Computed values

Fe3PtB4 (space group No. 44), in the Fe3NiB4 lattice by DFT-PBE → computed band gap 0.0 eV
HgCdSTe (space group R3m) by PET-OMat-S (machine-learned potential) → lowest optical phonon at the zone centre (negative if imaginary) 16.08 cm⁻¹